DFT results

PBEsol predicts that Zn2SeTe (P3m1) (-1.5% (11-20) biaxial strain) has a cell length a of 4.094 Å, a c lattice constant of 6.682 Å, a density of 5.696 g/cc, a mean nearest-neighbour (NN) spacing of 2.468 Å, a smallest first-neighbour distance of zinc of 2.420 Å and a largest Zn–ligand distance in the first coordination shell of 2.601 Å. PBE gives KLaTi2O6 (P4/mmm) a density of 5.025 g/cc and a mean nearest-neighbour (NN) spacing of 2.124 Å. HSE06@PBE predicts that CsPt2Se3 (R-3m) has a theoretical energy gap of 1.71 eV. PBEsol predicts that lithium metaborate (P2_1/c) (-2.25% [001] uniaxial strain) has a lowest zone-centre optic mode frequency (negative when imaginary) of 103.5 1/cm, a direction-averaged optical dielectric constant of 2.694 and a directionally averaged long-wavelength refractive index of 1.641. optB88-vdW predicts that Mo4Se7Te (Cm) (remark: without LO-TO splitting) has a highest Γ-point phonon frequency of 320 1/cm. PBE predicts that SnCdTe2 (R-3m) has a D(E) averaged from about 0.2 eV below to about 0.2 eV above E_F of 0.218 states/eV per atom and an average Fermi velocity of 5.675 10⁵ m/s. r2SCAN predicts that HfNF (F-43m) has a lowest zone-centre optic mode frequency (negative when imaginary) of 254.5 1/cm. PBEsol predicts that PdMnSbBi (P3m1) (-1.5% (0001) biaxial strain) has a cell length a of 4.117 Å, a c lattice constant of 5.638 Å, a density of 9.874 g/cc, a mean nearest-neighbour (NN) spacing of 2.737 Å, a smallest first-neighbour distance of palladium of 2.719 Å and a largest Pd–ligand distance in the first coordination shell of 2.920 Å. TASK gives quartz-type germanium dioxide a m_e* of 0.48 mₑ. vdW-DF-C09 predicts that a free-standing 2D crystal of ZrSSe has a theoretical minimum direct band gap of 0.963 eV. vdW-DF-cx gives MgZn5Se3Te3 (P3m1) (remark: doubtful: the differences between the cells may be largely numerical noise or rounding) a m_e* of 0.12 mₑ. HSE06 gives TiAlO3 (R3c) a magnetization M of 0.20 μ_B/atom.